Simulation summary

According to transition-state theory on rev-vdW-DF2//r²SCAN+rVV10, the reaction Hf(NMe2)4 → HfC8H24N4(H)* (in which the surface's O-H bond parts, with what it took from the surface in brackets; Hf(NMe2)4 = tetrakis(dimethylamido)hafnium) at a full inhibitor layer of hexafluoroacetylacetone (enol) (bound by Hhfac + OH* → C5HO2F6* + H2O; 2.5 per nm²) on amorphous HfO2 with 6.7 OH/nm² (1.19 nm² cell, gas at 10 Pa) (remark: not checked against measurements; an unconfirmed saddle; one patch of a glass that a learned potential made; other bonds change too; the product can fall back, so it assumes a further step that takes 1 s; with estimated vibrations) has a log10 of the site-normalised net rate (s⁻¹) at 150 °C, parallel reactions not considered of -22.0, a log10 of the site-normalised net rate (s⁻¹) at 250 °C, parallel reactions not considered of -21.7 and a log10 of the site-normalised net rate (s⁻¹) at 350 °C, parallel reactions not considered of -21.6.
At the transition-state theory on rev-vdW-DF2//r²SCAN+rVV10 level, the reaction Mo(PhEt)2 → C16H19Mo* + H* (by C-H scission; Mo(PhEt)2 = bis(ethylbenzene)molybdenum) at a full inhibitor layer of bis(dimethylamino)dimethylsilane (bound by SiMe2(NMe2)2 → SiC6H17N2* + ½ H2; 2.0 per nm²) on pristine Mo(110) (1.54 nm² cell, gas at 10 Pa) (remark: not checked against measurements; a structure isn't fully relaxed; assumes that the H is carried off; the inhibitors move aside, over an unknown barrier; with estimated vibrations) shows a log10 of the site-normalised net rate (s⁻¹) at 150 °C, parallel reactions not considered of -8.3, a log10 of the site-normalised net rate (s⁻¹) at 250 °C, parallel reactions not considered of -7.1 and a log10 of the site-normalised net rate (s⁻¹) at 350 °C, parallel reactions not considered of -6.3.
At the transition-state theory on rev-vdW-DF2//r²SCAN+rVV10 level, the reaction EtSH → SEt* + H* (by S-H scission, opening one of the surface's Si-O bonds; EtSH = ethanethiol) on amorphous SiO2 with 4.1 OH per nm² (1.45 nm² cell, gas at 10 Pa) (remark: this method missed its lab check on sticking probabilities; a lower path may exist; one patch of a glass that a learned potential made; the product can fall back, so it assumes a further step that takes 1 s; the slab has a lower form; with estimated vibrations) shows a log10 of the site-normalised net rate (s⁻¹) at 150 °C, parallel reactions not considered of -15.4, a log10 of the site-normalised net rate (s⁻¹) at 250 °C, parallel reactions not considered of -15.1, a log10 of the site-normalised net rate (s⁻¹) at 350 °C, parallel reactions not considered of -14.8 and a log10 of the site-normalised net rate (s⁻¹) at 450 °C, parallel reactions not considered of -14.7.
According to transition-state theory on HSE06-D3(BJ)//r²SCAN+rVV10, the reaction [C2F3O2]* + Mo(CO)6 → [C2F3O2]Mo(CO)5* + CO at a full inhibitor layer of CF3COOH (bound by CF3COOH + OH* → C2O2F3* + H2O; 3.6 per nm²) on amorphous Al2O3 with 7.2 OH/nm² (1.11 nm² cell, gas at 10 Pa) (remark: not checked against measurements; an unconfirmed saddle; one patch of a glass that a learned potential made; the separated products may be too high; the slab has a lower form; with estimated vibrations) has a log10 of the site-normalised net rate (s⁻¹) at 150 °C, parallel reactions not considered of -13.9, a log10 of the site-normalised net rate (s⁻¹) at 250 °C, parallel reactions not considered of -11.2 and a log10 of the site-normalised net rate (s⁻¹) at 350 °C, parallel reactions not considered of -9.4.
According to transition-state theory on r²SCAN+rVV10, the reaction HfI4 → HfI3* + I* at a full inhibitor layer of butanethiol (bound by BuSH → C4H9S* + ½ H2; 5.7 per nm²), less one molecule per cell, on bare Ru(0001) (1.57 nm² cell, gas at 10 Pa) (remark: not checked against measurements; from a constrained structure, not a true saddle; the final products' energy is unknown; the top may be a constrained point on the way into the layer; with estimated vibrations) has a log10 of the site-normalised net rate (s⁻¹) at 150 °C, parallel reactions not considered of -25.3, a log10 of the site-normalised net rate (s⁻¹) at 250 °C, parallel reactions not considered of -20.7 and a log10 of the site-normalised net rate (s⁻¹) at 350 °C, parallel reactions not considered of -17.6.
At the transition-state theory on optB88-vdW//r²SCAN+rVV10 level, the reaction BuPO3H2 → O2P(OH)Bu* + H* (by O-H scission; BuPO3H2 = butylphosphonic acid) on hydroxylated ZrO2(-111) in the monoclinic phase, with 4.5 bridging OH/nm² (1.33 nm² cell, gas at 10 Pa) (remark: r2SCAN+rVV10 missed its lab check on sticking probabilities; a lower path may exist; includes a rearrangement of the surface; the product can fall back, so it assumes a further step that takes 1 s; the product is barely a minimum) shows a log10 of the site-normalised net rate (s⁻¹) at 150 °C, parallel reactions not considered of -0.1, a log10 of the site-normalised net rate (s⁻¹) at 250 °C, parallel reactions not considered of 0.0, a log10 of the site-normalised net rate (s⁻¹) at 350 °C, parallel reactions not considered of 0.0 and a log10 of the site-normalised net rate (s⁻¹) at 450 °C, parallel reactions not considered of -0.1.
At the transition-state theory on r²SCAN+rVV10 level, the reaction [C4H9S]* + MoO2Cl2 → Cl* + [C4H9S]MoO2Cl at a full inhibitor layer of butanethiol (bound by BuSH + OH* → C4H9S* + H2O; 2.7 per nm²), less one molecule per cell, on amorphous TiO2 with 4.1 OH/nm² (1.46 nm² cell, gas at 10 Pa) (remark: not checked against measurements; no saddle was found; one patch of a glass that a learned potential made; the adsorbed product is only the whole precursor, with a bridging ligand; the products lie above the transition state; with estimated vibrations) shows a log10 of the site-normalised net rate (s⁻¹) at 250 °C, parallel reactions not considered of 4.2, a log10 of the site-normalised net rate (s⁻¹) at 400 °C, parallel reactions not considered of 4.2 and a log10 of the site-normalised net rate (s⁻¹) at 550 °C, parallel reactions not considered of 4.1.
According to transition-state theory on rev-vdW-DF2//r²SCAN+rVV10, the reaction NH2* + FC6H4NH2 → C6H5FN* + NH3 on a-Si3N4 with an areal density of 4.3 per nm² for NH2 and 4.3 per nm² for NH (1.16 nm² cell, gas at 10 Pa) (remark: this method missed its lab check on sticking probabilities; its edge-sharing tetrahedra may be unusually reactive; one patch of a glass that a learned potential made; the adsorbed and transition states count from slightly different forms of the surface; the slab has a lower form; with estimated vibrations) has a log10 of the site-normalised net rate (s⁻¹) at 150 °C, parallel reactions not considered of -12.3, a log10 of the site-normalised net rate (s⁻¹) at 250 °C, parallel reactions not considered of -10.2, a log10 of the site-normalised net rate (s⁻¹) at 350 °C, parallel reactions not considered of -8.8 and a log10 of the site-normalised net rate (s⁻¹) at 450 °C, parallel reactions not considered of -7.8.